Calculated properties

transition state of the gas-phase reaction Si(CH3)2(N(CH3)2)2 + SiH(NH2)3 → SiH(CH3)2(N(CH3)2) + Si(NH2)3(N(CH3)2), singlet path; second reactant: a molecular model of a hydride on nitride; surface modeled: silicon nitride / ωB97X-D3(BJ) / magnitude of the imaginary wavenumber 105 1/cm / net Hirshfeld charge on the first reactant moiety -0.03 e
the transition state of the gas-phase protolysis Mo(CH2CHCH2)Cp(CO)2 + HCl → MoCpCl(CO)2 + CH3CHCH2, singlet path, step 2 of 2 / ωB97X-D3(BJ) / magnitude of the imaginary wavenumber 62 1/cm / additional inter-reactant Mo–H bond distance 2.06 angstrom / MBO of the extra Mo–H bond between the two reactants 0.20 / additional inter-reactant C–Cl bond distance 2.73 angstrom / MBO of the extra C–Cl bond between the two reactants 0.14 / net Hirshfeld charge on the first reactant moiety 0.54 e
transition state of the gas-phase reaction Ru(C6H6) + Si(OH)(NH2)3 → RuH(OSi(NH2)3)(C6H6), singlet path; second reactant: a molecular model of a silanol on nitride; surface modeled: silicon nitride / ωB97X-D3(BJ) (remark: another of the model's groups binds in the highest saddle, which may lie too low) / magnitude of the imaginary wavenumber 1150 1/cm / additional inter-reactant Ru–N bond distance 2.19 angstrom / MBO of the extra Ru–N bond between the two reactants 0.42 / net Hirshfeld charge on the first reactant moiety 0.06 e
the transition state of the gas-phase ligand exchange TaBr5 + SiCl4 → TaBr4Cl + SiBrCl3, singlet path / ωB97X-D3(BJ) / magnitude of the imaginary wavenumber 71 1/cm / net Hirshfeld charge on the first reactant moiety 0.06 e
the transition state of the gas-phase oxidative addition RhCl(PF3) + CH4 → RhH(CH3)Cl(PF3), triplet path / ωB97X-D3(BJ) / magnitude of the imaginary wavenumber 371 1/cm / net Hirshfeld charge on the first reactant moiety 0.05 e / α minus β electron population on the first reactant's atoms 1.75
transition state of the gas-phase ligand exchange PtCl2(CO)2 + SiH3N(CH3)2 → Pt(N(CH3)2)Cl(CO)2 + SiH3Cl, S = 0 pathway / ωB97X-D3(BJ) / magnitude of the imaginary wavenumber 224 1/cm / net Hirshfeld charge on the first reactant moiety 0.09 e
the transition state of the gas-phase protolysis SiH(CH3)3 + N2H4 → Si(CH3)3(NHNH2) + H2, singlet path / ωB97X-D3(BJ) / magnitude of the imaginary wavenumber 1062 1/cm / additional inter-reactant Si–H bond distance 2.04 angstrom / MBO of the extra Si–H bond between the two reactants 0.17 / net Hirshfeld charge on the first reactant moiety -0.18 e
transition state of the gas-phase reaction CH3C(O)OH + Si(OCH3)(OSiH3)3 → CH3OH + Si(OSiH3)3(OC(O)(CH3)), singlet path; second reactant: a molecular model of a methoxy group; surface modeled: silica / ωB97X-D3(BJ) / magnitude of the imaginary wavenumber 54 1/cm / net Hirshfeld charge on the first reactant moiety 0.05 e
transition state for the gas-phase silylation reaction TiBr4 + Si2H6 → Ti(SiH3)Br3 + SiH3Br, S = 0 pathway / ωB97X-D3(BJ) / magnitude of the imaginary wavenumber 210 1/cm / additional inter-reactant Ti–H bond distance 2.15 angstrom / MBO of the extra Ti–H bond between the two reactants 0.20 / additional inter-reactant Ti–Si bond distance 2.90 angstrom / MBO of the extra Ti–Si bond between the two reactants 0.26 / net Hirshfeld charge on the first reactant moiety -0.09 e
MoO2Cl2 + HCHO → Mo(HCOO)(OH)Cl2 addition transition state in the gas phase, on the triplet potential energy surface, elementary step 1 of 2 / ωB97X-D3(BJ) / magnitude of the imaginary wavenumber 359 1/cm / additional inter-reactant Mo–O bond distance 2.18 angstrom / MBO of the extra Mo–O bond between the two reactants 0.38 / net Hirshfeld charge on the first reactant moiety -0.17 e / α minus β electron population on the first reactant's atoms 1.81
transition state for the gas-phase silylation reaction Ta(CH3)3Cl2 + Si2H6 → Ta(SiH3)(CH3)3Cl + SiH3Cl, S = 0 pathway / ωB97X-D3(BJ) / magnitude of the imaginary wavenumber 361 1/cm / additional inter-reactant Ta–Si bond distance 2.75 angstrom / MBO of the extra Ta–Si bond between the two reactants 0.40 / additional inter-reactant Ta–H bond distance 2.13 angstrom / MBO of the extra Ta–H bond between the two reactants 0.22 / net Hirshfeld charge on the first reactant moiety -0.08 e
Hf(CH3O)4 + AlH3 → HfH(CH3O)3 + AlH2(CH3O) TS (ligand exchange, gas phase), step 2 of the 2-step path with 2S+1 = 1 / ωB97X-D3(BJ) / magnitude of the imaginary wavenumber 95 1/cm / additional inter-reactant Hf–Al bond distance 2.87 angstrom / MBO of the extra Hf–Al bond between the two reactants 0.37 / additional inter-reactant Hf–H bond distance 2.09 angstrom / MBO of the extra Hf–H bond between the two reactants 0.35 / net Hirshfeld charge on the first reactant moiety -0.04 e
transition state for conversion of SiF4 and HCOOH into SiF3OCHO and HF by homogeneous vapor-phase protonolysis, S = 0 pathway / ωB97X-D3(BJ) / magnitude of the imaginary wavenumber 172 1/cm / net Hirshfeld charge on the first reactant moiety -0.16 e
the transition state of the gas-phase abstraction Ir(EtCp)(chd) + H → Ir(cyclo[C(CH2CH2)CHCHCHCH])(chd) + H2, doublet path; chd: 1,3-cyclohexadiene / ωB97X-D3(BJ) / magnitude of the imaginary wavenumber 1346 1/cm / net Hirshfeld charge on the first reactant moiety 0.04 e / α minus β electron population on the first reactant's atoms 0.62
transition state of the gas-phase reaction MoOCl4 + HOSiH2OSiH2OH → Mo(OSiH2OSiH2OH)(OH)Cl4, singlet path; second reactant: a molecular model of a pair of neighbouring silanols; surface modeled: silica / ωB97X-V / magnitude of the imaginary wavenumber 1159 1/cm / net Hirshfeld charge on the first reactant moiety 0.10 e
SiH2I2 + AlCl3 → SiHClI2 + AlHCl2 TS (ligand exchange, gas phase), S = 0 pathway / ωB97X-D3(BJ) / magnitude of the imaginary wavenumber 122 1/cm / additional inter-reactant Si–Al bond distance 2.94 angstrom / MBO of the extra Si–Al bond between the two reactants 0.13 / net Hirshfeld charge on the first reactant moiety 0.01 e